At the r²SCAN level, W2RuPt9 (space group P4/mmm, No. 123) shows a C33 of 379.1 GPa, a C44 of 129.8 GPa, a ν (Hill average) of 0.342, a longitudinal sound speed in the polycrystalline material of 4.559 km/s, a polycrystalline shear wave velocity of 2.235 km/s and a Debye temperature Θ_D from the average sound velocity of 301.9 K.

At the HSE06 level, Ti2Al3Ir3 (space group R-3m, No. 166) shows a C33 of 395.5 GPa, a C44 of 95.17 GPa, a ν (Hill average) of 0.242, a longitudinal sound speed in the polycrystalline material of 5.782 km/s, a polycrystalline shear wave velocity of 3.371 km/s and a Debye temperature Θ_D from the average sound velocity of 454.6 K.

At the PBEsol level, In6C3N2 (space group R-3m, No. 166) shows a C33 of 185.1 GPa, a C44 of 46.81 GPa, a ν (Hill average) of 0.308, a longitudinal sound speed in the polycrystalline material of 5.077 km/s, a polycrystalline shear wave velocity of 2.674 km/s and a Debye temperature Θ_D from the average sound velocity of 350.3 K.

At the PBEsol level, Ca2Zn2GeSn (space group P-6m2, No. 187) shows a C33 of 38.94 GPa, a C44 of 40.14 GPa, a ν (Hill average) of 0.206, a longitudinal sound speed in the polycrystalline material of 4.320 km/s, a polycrystalline shear wave velocity of 2.628 km/s and a Debye temperature Θ_D from the average sound velocity of 307.2 K.